Calculated properties

Task: estimate the r²SCAN+rVV10 result for Ba₅Sb₂P (space group C2/c).
Answer: shear modulus 12.7 GPa, Young's modulus 33.0 GPa, Poisson ratio 0.30, density 4.70 g/cm³, hydrostatic bulk modulus 26.7 GPa and universal anisotropy index 1.1

Task: estimate the r²SCAN result for YRhGa3Ge (space group I4mm).
Answer: states at the Fermi level 0.25 per eV per atom

Task: estimate the r²SCAN+rVV10 result for Tl2CuI2Cl2 (space group I4/mmm).
Answer: energy of formation -0.76 eV/atom

Q: What does r²SCAN+rVV10 give for B₂S₂O₉ (space group C2)?
A: The electrons per atom (filled shells, B 2p) is 1.1, the band centre from the valence band top (filled shells, B 2p) is -6.88 eV, the electrons per atom (filled shells, S 3p) is 1.3, the band centre from the valence band top (filled shells, S 3p) is -6.67 eV, the electrons per atom (filled shells, O 2p) is 4.8 and the band centre from the valence band top (filled shells, O 2p) is -3.07 eV.